DFT results

At the a collision-limit estimate on CCSD(T)//PBE0-D3(BJ) level, the gas-phase reaction SiEtCl3 → SiCl3 + Et (remark: not checked against measurements) shows a log10 of an upper bound on the high-pressure rate constant in s⁻¹ (200 °C) of -22.1, a log10 of an upper bound on the high-pressure rate constant in s⁻¹ (300 °C) of -14.8 and a log10 of an upper bound on the high-pressure rate constant in s⁻¹ (400 °C) of -9.7.

At the r2SCAN+rVV10 level, an isolated slab with 6 metal-atom layers built from bulk P42/nmc Hf0.5Zr0.5O2 in the (110) orientation (indexed on a 3.6 × 3.6 × 5.2 Å cell, Hf and Zr in alternate planes, 1×2 cell, bare, held to its symmetry) (remark: not checked against measurements; keeps its phase only while its symmetry is held) shows a spacing between cation layers 1 and 2 (counted from the surface, mean of both faces) of 2.449 Å, a spacing between cation layers 2 and 3 (counted from the surface, mean of both faces) of 2.591 Å and a spacing between cation layers 3 and 4 (counted from the surface, mean of both faces) of 2.526 Å.